DFT results

According to r2SCAN on HSE06 geometries, N on O's site in HfO2 (Pca21) (charge 0, spin 1/2, on the O site with 3 Hf at a mean 2.10 Å, about C1 symmetry) (remark: the electron may be partly the host's own) has a net spin on all the Hf atoms of -0.02 electrons, a net spin on all the N atoms of 0.82 electrons and a net spin on all the O atoms of 0.19 electrons.